Computed values

We ran r²SCAN+rVV10 on a free-standing (110) film of 12 cation layers cut from rock salt (Fm-3m) AlN (bare) (remark: not checked against measurements) and found that its surface stress f along the 2.85 Å cell axis (f > 0 for tension) is -8.62 N/m, its surface stress ⊥ 2.85 Å cell edge (+ tensile, − compressive) is 10.98 N/m and its abs. shear surface stress (along the 2.85 Å cell axis) is 0.01 N/m.